[r2SCAN+rVV10] Ru(0001), with a quarter layer of O in hcp hollows (2×2), band of the scissor of CH2 bonded to C and Ru (one mode per cell) at the reacting site after the step Pt(MeCp)Me3 → C9H15Pt* + H* (Pt(MeCp)Me3 dissociates at a C-H bond of the ring's methyl), 1.0 nm² cell (remark: not checked against measurements; the product may have lower forms): IIR per cell (E ⊥ surface) = 3.7 km/mol
[optB88-vdW//rev-vdW-DF2] reaction Si2H6* → 2 SiH3* on Ru/Si-terminated CsCl-type RuSi(110) precovered with 14.4 Si per nm², 0.97 nm² surface supercell (remark: not checked against measurements; the surface itself rearranges): reaction energy for separately adsorbed reactants and products = -0.71 eV
[r2SCAN] rhombohedral lanthanum aluminum oxide [R-3c, No. 167], P interstitial defect, at the energy minimum of the migration path (remark: rough, as the host's stress is far from linear; depends on the cell's size; a rival form or path lies close; not checked against measurements): lowest principal elastic dipole moment at charge -1 and EF = Ev (positive sign: defect expands the lattice) = 28.8 eV, intermediate principal value of the elastic dipole tensor (positive = expansive) for charge state -1, Fermi level at the VBM = 34.1 eV, largest elastic dipole eigenvalue at charge -1, Fermi energy at the valence-band maximum (positive if the lattice expands) = 51.1 eV
[HSE06] monoclinic zirconium oxide [P21/c, No. 14], Zr-site Ta neighboring Zr-site La, charge +1, spin 1/2, about C1 symmetry, nucleus: O with 1 O at 2.09 Å, 1 Ta at 2.12 Å and 3 Zr at 2.22 to 2.71 Å, with the most spin (remark: a lower, rearranged state exists): isotropic ¹⁷O HFCC = -67.4 MHz, ¹⁷O dipolar hyperfine coupling T (A∥ = a_iso + 2T) = -91.3 MHz, ¹⁷O quadrupole coupling constant = -8.42 MHz, quadrupolar asymmetry parameter ηQ = 0.16, spin density integrated over the atom's Voronoi cell = 0.564 electrons, PAW-sphere s spin population of the atom = 0.012 electrons
[RPBE//rev-vdW-DF2] the reaction OH* → H* + O* on Al/Cu-terminated η2-CuAl(001) (axes b < c < a) (remark: not checked against measurements): reaction energy for separately adsorbed reactants and products = 0.01 eV
[r2SCAN+rVV10] interstitial H near the interface of amorphous HfO2 on monolayer WSe2, 0.3 Å into the monolayer WSe2 from interface 1, bonded to 1 O at charge +1, bonded to 1 Hf at charge -1 (remark: one site in one model; the same calculation in HSE06 missed its lab check): defect level (+1/-1) above the valence band edge of monolayer WSe2 = 1.32 eV
[r2SCAN] ferroelectric LiNbO3 [R3c], Rh on Nb's site: nearest-neighbour Rh–O distance, charge state +2 = 1.83 Å, displacement of Rh from the lattice site in charge state +2 = 0.12 Å, nearest-neighbour Rh–O distance, charge state +1 = 1.85 Å, displacement of Rh from the lattice site in charge state +1 = 0.07 Å, nearest-neighbour Rh–O distance, charge state -1 = 1.94 Å, displacement of Rh from the lattice site in charge state -1 = 0.13 Å
[HSE06 + one-dimensional multiphonon theory] gallium(III) antimonide (GaSb), Sb-site O, spin-polarized, total moment 0 μB at charge state +1 and 1 μB at charge state 0 (remark: one charge is never the lowest (negative U); one vibration describes it poorly; such values missed their lab check badly, and real capture can be far faster): direct multiphonon electron capture cross-section at 300 K, charge state +1 = 1.9e-13 cm², direct multiphonon electron capture cross-section at 150 K, charge state +1 = 1.8e-13 cm², direct multiphonon electron capture cross-section at 450 K, charge state +1 = 2e-13 cm², electron capture coefficient Cn at 300 K by direct multiphonon capture, initial charge state +1 = 1.2e-05 cm³/s, Eσ for electron capture near 300 K, initial charge state q = +1 = 0.00 eV
[HSE06] AlGa3P4 [P-43m, No. 215], Ga-site In, ordered alloy: nearest-neighbour In–P distance, charge state 0 = 2.49 Å, displacement of In from the lattice site in charge state 0 = 0.00 Å
[r2SCAN] α-aluminium oxide, Al-site Si neighboring Al-site Ca, charge -2, atom: Ca with 6 O at 2.06 to 2.34 Å, part of the defect: net Bader charge on Ca in the ground state = 1.49 e
[ωB97X-D3(BJ)] transition state of the gas-phase ligand exchange Sb(N(CH3)2)3 + Zn(C2H5)2 → Sb(N(CH3)2)2(C2H5) + Zn(N(CH3)2)(C2H5), on the S = 0 spin surface: bond-forming Zn···N distance = 1.97 Å, MBO(Zn···N) for the bond being formed = 0.53
[RPBE//rev-vdW-DF2] reaction Si2H6* + Cl* → SiH3SiH2* + HCl* on Si-terminated PtSi(011) (axes b < a < c) precovered with 6.3 Cl per nm², 1.58 nm² surface supercell (remark: the layer rearranges into a higher form than its reference, and a lower one may exist; the barrier may be too high, as the path starts above the reactants' lowest state; the surface itself rearranges): activation barrier from reactants adsorbed at infinite separation = 2.17 eV